First-principles data

Within r2SCAN, rhombohedral CmSb₅O₁₂ in R3̄m is found to have a Cm 6d orbital occupancy per atom of 1.0, a centre of the filled Cm 6d band with respect to the valence band maximum of -2.69 eV, a Cm 5f orbital occupancy per atom of 7.1, a centre of the filled Cm 5f band with respect to the valence band maximum of -0.93 eV, an occupation n_5s per Sb atom of 1.0 and a barycentre of the filled part of the Sb 5s band referenced to the valence band edge Ev of -6.50 eV. Within HSE06, orthorhombic Ca₅P₆Sn₂ in Pbam is found to have a computed bandgap energy of 1.19 eV. orthorhombic Ag₂MgS₄Te in Imma was studied in HSE06, where its computed bandgap energy equals 0.00 eV. tetragonal Mg₂YZn₂ in I4/mmm was studied in r2SCAN, where its Y-4d N(EF) per eV per Y atom equals 1.35 and its Zn-3d N(EF) per eV per Zn atom equals 0.009. tetragonal AuCu₉Pt₂ in P4/mmm was studied in r2SCAN, where its Pt-5d N(EF) per eV per Pt atom equals 0.21, its Cu-3d N(EF) per eV per Cu atom equals 0.11 and its Au-5d N(EF) per eV per Au atom equals 0.047. Within r2SCAN, tetragonal FeGe₃Y in I4mm is found to have an occupation n_4d per Y atom of 2.1, an EF-referenced center of mass of the occupied Y 4d partial DOS of -3.01 eV, an occupation n_3d per Fe atom of 7.1, an EF-referenced center of mass of the occupied Fe 3d partial DOS of -1.82 eV, an occupation n_4s per Ge atom of 1.4 and an EF-referenced center of mass of the occupied Ge 4s partial DOS of -8.66 eV. HfZr3Co2 in Fmm2 was studied in r2SCAN, where its highest spin moment in any atom-centred sphere equals 0.83 Bohr magnetons and its energy of the lowest competing magnetic order relative to the lowest altermagnetic order equals -25 meV per magnetic atom. tetragonal AgIn₃Ti₄ in I4/mmm was studied in r2SCAN, where its plasma energy equals 2.61 eV, its rms Fermi velocity ⟨v_F²⟩^(1/2) equals 3.78 ×10⁵ m/s, its interconnect figure of merit ρλ equals 28.9 ×10⁻¹⁶ Ω m², its minimum unscreened plasma frequency equals 1.24 eV, its max. plasma freq. equals 3.07 eV and its ρ0λ along the best axis equals 21.3 ×10⁻¹⁶ Ω m². SrPt2InSn in P21/m was studied in r2SCAN, where its interband imaginary permittivity ε″ at 0.5 eV equals 69, its interband imaginary permittivity ε″ at 0.75 eV equals 50, its interband imaginary permittivity ε″ at 1 eV equals 35, its interband imaginary permittivity ε″ at 1.25 eV equals 27, its interband imaginary permittivity ε″ at 1.5 eV equals 24 and its interband imaginary permittivity ε″ at 2 eV equals 14. rhombohedral LaSbTeY in R3m was studied in r2SCAN+rVV10, where its shear modulus of elasticity equals 34.5 GPa, its Young's modulus of elasticity equals 87.2 GPa, its Poisson's ratio ν equals 0.27, its ρ equals 6.25 g/cm³, its hydrostatic bulk modulus equals 62.2 GPa and its universal elastic anisotropy (AU) equals 2.0. Sr4Bi2O in I4mm was studied in r2SCAN+rVV10, where its electron effective mass in the ab plane equals 0.19 m_e and its electron effective mass me* along the c direction equals 0.91 m_e. Within r2SCAN shifted to the HSE06 gap, tetragonal EuF₆NaRb₂ in I4/m is found to have a refractive index extrapolated to infinite wavelength of 1.40, an electronic dielectric constant of 1.96, a n at 589 nm of 1.40, an optical anisotropy Δn in the long-wavelength limit of 0.005, a birefringence at 589 nm of 0.005 and a νd of 130. Within r2SCAN, LaPO4 in P6222 is found to have a C11 of 155 GPa, a C12 of 58.8 GPa, a C13 of 59.6 GPa, a C33 of 225 GPa and a C44 of 35.5 GPa. orthorhombic Ir₃Nb₃Rh₂ in Pmmm was studied in r2SCAN, where its DOS(EF) equals 0.76 per eV per atom. monoclinic CuSi₂Y₂ in C2/m was studied in r2SCAN, where its C44 equals 80.9 GPa, its C55 equals 58.3 GPa, its C66 equals 77.0 GPa, its C15 equals -5.8 GPa, its C25 equals 8.2 GPa and its C35 equals 10.6 GPa. Within r2SCAN+U, triclinic Fe₂IrO₈Sr in P1̄ is found to have a magnetization M of 0.00 μ_B/atom. Within r2SCAN, orthorhombic NbRu₃Y₂ in Cmmm is found to have a CIE 1976 lightness of 77, an a* of 0.00, a CIE b* of 1 and a CIELAB chroma of 1. Within r2SCAN, tetragonal AgPt₅Si in P4/mmm is found to have an occupation n_5d per Pt atom of 9.0, an EF-referenced center of mass of the occupied Pt 5d partial DOS of -3.12 eV, an occupation n_4d per Ag atom of 9.8, an EF-referenced center of mass of the occupied Ag 4d partial DOS of -4.37 eV, an occupation n_3p per Si atom of 2.7 and an EF-referenced center of mass of the occupied Si 3p partial DOS of -5.34 eV. NaErMgCl6 in P-31c was studied in r2SCAN+rVV10 shifted to the HSE06 gap, where its refractive index extrapolated to infinite wavelength equals 1.70, its electronic dielectric constant equals 2.90, its n at 589 nm equals 1.72, its optical anisotropy Δn in the long-wavelength limit equals 0.021, its birefringence at 589 nm equals 0.023 and its νd equals 46. Within r2SCAN, tetragonal In₂Pd₉Zr in P4/mmm is found to have a real part of the dielectric constant at a wavelength of 633 nm of 7.7 and an imaginary permittivity ε″ at 633 nm of 34. Within r2SCAN, monoclinic ScZr₂ in C2/m is found to have an average volume per atom of 23.7 A^3/atom. Within r2SCAN, trigonal Ga₂MgPd₂Ti in P3̄m1 is found to have an occupation n_3d per Ti atom of 2.9, an EF-referenced center of mass of the occupied Ti 3d partial DOS of -1.71 eV, an occupation n_4d per Pd atom of 9.3, an EF-referenced center of mass of the occupied Pd 4d partial DOS of -3.62 eV, an occupation n_4s per Ga atom of 1.3 and an EF-referenced center of mass of the occupied Ga 4s partial DOS of -6.79 eV. triclinic Co₁₄O₄₃Sr₂₁ in P1̄ was studied in r2SCAN+U, where its mean Sr Bader volume equals 16.1 Å³, its mean Co Bader volume equals 8.7 Å³ and its mean O Bader volume equals 13.8 Å³. orthorhombic AgN₃O₄ in Pbca was studied in r2SCAN shifted to the HSE06 gap, where its refractive index n along [100] at λ = 589 nm equals 1.61, its n (E ∥ b, λ = 589 nm) equals 2.01 and its refractive index along the c axis at 589 nm equals 2.10. tetragonal CdGePo₄Tl₂ in I4̄2m was studied in HSE06, where its computed bandgap energy equals 0.19 eV. Within r2SCAN, Hf4CuGa3 in Pmm2 is found to have a DOS(EF) of 0.69 per eV per atom. Within r2SCAN, rhombohedral GaS₃Se₄Y₈ in R3̄m is found to have a small-sphere absorption in water over the 400–700 nm range of 31 μm²/μm³ and a small-sphere absorption in water over the 700–1350 nm range of 13 μm²/μm³. hexagonal MoSb₂Zr₆ in P6̄2m was studied in r2SCAN, where its interband imaginary permittivity ε″ at 3 eV equals 15 and its interband imaginary permittivity ε″ at 5 eV equals 10. Within r2SCAN+rVV10, monoclinic Ho₂PuS₆Tl₃ in C2/m (remark: 4f levels left out) is found to have a ΔE_hull of 1 meV/atom, a ρ of 7.37 g/cm³ and a total magnetic moment without the 4f contribution of 0.00 μB per formula unit. tetragonal Mn in I4/mmm was studied in r2SCAN, where its interband imaginary permittivity ε″ at 0.5 eV equals 9.5, its interband imaginary permittivity ε″ at 0.75 eV equals 4.7, its interband imaginary permittivity ε″ at 1 eV equals 2.9, its interband imaginary permittivity ε″ at 1.25 eV equals 4.4, its interband imaginary permittivity ε″ at 1.5 eV equals 5.1 and its interband imaginary permittivity ε″ at 2 eV equals 8.1. Within r2SCAN, monoclinic Ac₂ErO₆Sc in P2₁/c is found to have a distance between the nearest scandium and oxygen atoms of 2.11 Å, a distance between the nearest erbium and oxygen atoms of 2.22 Å and a distance between the nearest actinium and oxygen atoms of 2.49 Å. Within r2SCAN, monoclinic CsF₄H₅I₂O₆ in P2₁/c is found to have a C44 of 13.1 GPa, a C55 of 9.4 GPa, a C66 of 8.6 GPa, a C15 of -0.9 GPa, a C25 of 0.3 GPa and a C35 of 0.8 GPa.